SCAN0 run on KBrF4 in I4/mcm, O substituting for F, 1 in 16 finished: calculated energy separation between the highest filled and lowest empty states = 3.821 eV, cell spin magnetic moment = 1 μ_B, largest single-site spin moment (m_max) = 0.542 μ_B
DSH run on zinc-blende GaN in F-43m, #216, substitutional vanadium impurity at the gallium site, substitution level 1/16 finished: calculated energy separation between the highest filled and lowest empty states = 3.327 eV, cell spin magnetic moment = 2 μ_B, largest single-site spin moment (m_max) = 1.661 μ_B
PBEsol run on In4Ga4PSb7 in Pm, #6, point defect Si_Ga (site 1 of 4), substitution level 1/8 finished: calculated energy separation between the highest filled and lowest empty states = 0.000 eV
revPBE0 run on ErAgW2O8 in C2/m finished: calculated energy separation between the highest filled and lowest empty states = 5.211 eV, largest single-site spin moment (m_max) = 2.958 μ_B
HSE06 run on SnSi11 in C222, #21, neutral point defect V_Si (site 4 of 5), supercell of 24 atoms finished: calculated energy separation between the highest filled and lowest empty states = 0.000 eV
HISS run on In2TiF6 in C2/m, #12, point defect O_F (site 1 of 2), substitution level 1/18 finished: calculated energy separation between the highest filled and lowest empty states = 1.207 eV, cell spin magnetic moment = 1 μ_B, largest single-site spin moment (m_max) = 0.143 μ_B
PBEsol run on In5GaAl2As8 in Pm, #6, neutral point defect V_In (site 5 of 5), supercell of 32 atoms finished: calculated energy separation between the highest filled and lowest empty states = 0.000 eV
BEEF-vdW run on SnPtSe4 in P-3m1, #164 finished: calculated energy separation between the highest filled and lowest empty states = 0.000 eV
HSE06 run on In4AlSb5 in I-4 finished: calculated energy separation between the highest filled and lowest empty states = 0.712 eV
HISS run on Y3InO6 in R-3, #148, point defect Ti_Y, substitution level 1/12 finished: calculated energy separation between the highest filled and lowest empty states = 3.808 eV, cell spin magnetic moment = 1 μ_B, largest single-site spin moment (m_max) = 0.776 μ_B
PBEsol run on In3Ga5As8 in Fmm2, #42 finished: calculated energy separation between the highest filled and lowest empty states = 0.000 eV
r2SCAN run on HfTi3Ni4Si4 in P-43m, #215, neutral point defect Ni_Si (site 2 of 2), supercell of 24 atoms finished: calculated energy separation between the highest filled and lowest empty states = 0.000 eV
r2SCAN run on Al5P3AsSb in R3m, #160, point defect Te_P (site 2 of 3), substitution level 1/12 finished: calculated energy separation between the highest filled and lowest empty states = 0.000 eV
rVV10 run on W3MoS6Se2 in P-6m2, #187, neutral point defect V_W (next to 3 S and 3 Se), supercell of 36 atoms finished: calculated energy separation between the highest filled and lowest empty states = 0.000 eV
HSE06 run on HfTi2SiO8 in Cmm2, #35, point defect Fe_Ti (site 2 of 2), substitution level 1/4 finished: calculated energy separation between the highest filled and lowest empty states = 1.662 eV, cell spin magnetic moment = 4 μ_B, largest single-site spin moment (m_max) = 3.396 μ_B
HSE06 run on In4NP3 in Amm2, #38, point defect C_N, substitution level 1/4 finished: calculated energy separation between the highest filled and lowest empty states = 0.000 eV
HSE06 run on Fe3Sn7 in Im-3m finished: calculated energy separation between the highest filled and lowest empty states = 0.115 eV
HSE06 run on Hf2ZrPd4Si4 in C2/m, #12, neutral point defect Si_i, supercell of 33 atoms finished: calculated energy separation between the highest filled and lowest empty states = 0.000 eV
SG4 run on Ba2HgSb2 in Cmc21 finished: calculated energy separation between the highest filled and lowest empty states = 0.041 eV
HSE06 run on MgAl2O4 in I41/amd, #141, point defect Pt_Al, substitution level 1/8 finished: calculated energy separation between the highest filled and lowest empty states = 2.154 eV, cell spin magnetic moment = 1 μ_B, largest single-site spin moment (m_max) = 0.612 μ_B
DD-PBE0 run on TlGaF6 in R-3, #148, point defect Si_Ga, substitution level 1/4 finished: calculated energy separation between the highest filled and lowest empty states = 0.000 eV
HSE06 run on Al5As4Sb in Cm, #8, neutral point defect V_Al (site 5 of 5), supercell of 50 atoms finished: calculated energy separation between the highest filled and lowest empty states = 0.000 eV
PBEsol run on zinc-blende HgSe in F-43m, #216, point defect W_Hg, substitution level 1/16 (remark: doubtful: the moment doesn't fit the electron count, so bands are partly filled on this k-mesh) finished: calculated energy separation between the highest filled and lowest empty states = 0.000 eV
HSE06 run on SrTi2Nb2O6 in P4/mmm, #123 finished: calculated energy separation between the highest filled and lowest empty states = 0.152 eV